compound & symmetry & theory & remark & formation energy per atom [eV atom⁻¹] \\
\hline
trigonal Sn$_4$S$_6$TeSe & P3m1, No. 156 & r2SCAN & doubtful: it includes the strain energy of another functional's geometry & -0.43 \\
trigonal Co$_2$PbGe$_2$ & P$\bar{3}$m1, No. 164 & SCAN+rVV10 & - & 0.22 \\